Calculated properties

r2SCAN meta-GGA gives Sc4PtGaO (Cmcm) a magnitude of e²qQ/h at the O site of 1.55 MHz and a frequency of the uppermost O NQR line of 0.466 MHz.
r2SCAN meta-GGA gives AgAu14Bi (P4/mmm) a real part of the dielectric function at 633 nm of -14 and an ε2 at 633 nm of 9.2.
r2SCAN meta-GGA gives Cr4Ni15Zn (P4/mmm) a Vzz(Zn) of 0.30 ×10²¹ V/m², an electric field gradient asymmetry η at the zinc nucleus of 0.00, a magnitude of e²qQ/h at the Zn site of 0.877 MHz and a frequency of the uppermost Zn NQR line of 0.263 MHz.
r2SCAN meta-GGA gives ZrNi2Si2 (P4/nmm) a L* value of 75, an a* (CIELAB colour) of 0.00, a b* value of 2 and a C* (CIELAB color) of 2.
r2SCAN meta-GGA gives Fe2Rh (P-3m1) a wavelength at the reflectance minimum of 510 nm and a reflectance at the dip of 53 %.
HSE06 hybrid DFT predicts that CsVF6 (R-3m) has a theoretical minimum direct band gap of 5.18 eV and a theoretical Eg^SOC of 5.06 eV.
r2SCAN meta-GGA predicts that CsNpF5 (C2/c) has an absolute value of the spin moment μS at the Np site (SOC included) of 2.40 μB.
r2SCAN meta-GGA gives Ba2MgIn (Imm2) a worst-axis ρ0λ of 64.6 ×10⁻¹⁶ Ω m² and a spin polarization of the current of -1 %.